Task: estimate the HSE06-D3(BJ)//r²SCAN+rVV10 result for the etch step (*Si)2SiCl2 + F(g) → (*Si)SiCl2F + *Si• (F• breaking the Si-Si back bond; once the site has reacted with 1 Cl2) on Si(111), with one Cl on each top Si atom (1.15 nm² cell) (remark: not checked against measurements; an adsorbed atom starts beneath the surface; includes the strain of a crowded layer).
Answer: adsorption energy before reaction (negative if bound) -0.25 eV